Calculations on RuS2 (P-3m1) with r2SCAN+D3(BJ) yield an electronic density of states near the Fermi level (within about 0.2 eV) of 1.264 states/eV per atom, a Fermi-surface average of v_F of 2.366 10⁵ m/s and a relative energy (pyrite phase = 0) of 472.1 meV per atom.
With LDA, we obtain for VMo5N3 (P3m1) an electronic density of states near the Fermi level (within about 0.2 eV) of 0.632 states/eV per atom.
With r2SCAN+rVV10, we obtain for trigonal MoSTe (P3m1, trigonal) (fixed TiSTe cell) (remark: doubtful) an electronic density of states near the Fermi level (within about 0.2 eV) of 0.307 states/eV per atom.
With HSE06+D3(BJ), we obtain for trigonal Ti3S4Te2 (P3m1, trigonal) an electronic density of states near the Fermi level (within about 0.2 eV) of 0.189 states/eV per atom.
Calculations on orthorhombic MgCrCo2B4 (Pmmm, orthorhombic) with GGA-PBEsol yield an electronic density of states near the Fermi level (within about 0.2 eV) of 0.503 states/eV per atom, a VRH shear modulus G of 116.0 GPa, a Young's modulus E in the Hill approximation of 289.8 GPa, a VRH Poisson's ratio of 0.249, a longitudinal wave velocity of the polycrystalline aggregate of 7.884 km s⁻¹ and a polycrystalline shear wave velocity of 4.560 km s⁻¹.
Calculations on orthorhombic Co2Ti3Al3 (Pmmm, orthorhombic) (fixed Co2Cu3Al3 cell) with HSE yield an electronic density of states near the Fermi level (within about 0.2 eV) of 0.340 states/eV per atom.
With TM, we obtain for orthorhombic NbCo2B4 (Immm, orthorhombic) an electronic density of states near the Fermi level (within about 0.2 eV) of 0.276 states/eV per atom.
Calculations on orthorhombic Lu3SiN (Cmcm, orthorhombic) (fixed Y3SiN cell) with GGA-PBEsol yield an electronic density of states near the Fermi level (within about 0.2 eV) of 0.747 states/eV per atom.
Calculations on orthorhombic Ag3Cu3Sn2 (Pmmm, orthorhombic) with WC yield an electronic density of states near the Fermi level (within about 0.2 eV) of 0.276 states/eV per atom.
With r²SCAN, we obtain for MAX-phase Nb2GaC (uniaxially strained by -1% along [0001]) an electronic density of states near the Fermi level (within about 0.2 eV) of 0.425 states/eV per atom, an energy difference ΔE with respect to the unstrained lattice of 0.899 meV per atom and a tension-positive uniaxial stress of -1.961 GPa.
With WC, we obtain for orthorhombic Fe5Al3 (Cmmm, orthorhombic) (uniaxially strained by -0.75% along [001]) an electronic density of states near the Fermi level (within about 0.2 eV) of 0.925 states/eV per atom, a spin polarisation near the Fermi level of -35.88 % and a maximum spin magnetic moment on a single atom of 1.972 μB.
Calculations on monoclinic TaNb2W3Al2 (C2, monoclinic) (fixed TaMo2W3Al2 cell) with r²SCAN yield an electronic density of states near the Fermi level (within about 0.2 eV) of 0.901 states/eV per atom.
Calculations on trigonal Co2Cu3In5 (P3m1, trigonal) with r²SCAN yield an electronic density of states near the Fermi level (within about 0.2 eV) of 0.506 states/eV per atom, a spin polarisation near the Fermi level of -32.30 % and a maximum spin magnetic moment on a single atom of 1.604 μB.
Calculations on tetragonal Hf5Zn3 (P4/mmm, tetragonal) (biaxial ε_∥ = -3%, (001) plane) with rSCAN (remark: doubtful: the k-mesh, or the interpolation on it, may be too coarse) yield an electronic density of states near the Fermi level (within about 0.2 eV) of 0.575 states/eV per atom.
Calculations on ZrHf3N4 (Cmmm) (on the lattice of ZrTi3N4) with GGA-PBEsol yield an electronic density of states near the Fermi level (within about 0.2 eV) of 0.252 states/eV per atom.
With BEEF-vdW, we obtain for trigonal Ti2SnS3Se3 (P3m1, trigonal) ([1-100] axis strained by -1.5%, remaining dimensions unchanged) an electronic density of states near the Fermi level (within about 0.2 eV) of 0.195 states/eV per atom, an energy difference ΔE with respect to the unstrained lattice of 2.085 meV per atom and a tension-positive uniaxial stress of -1.633 GPa.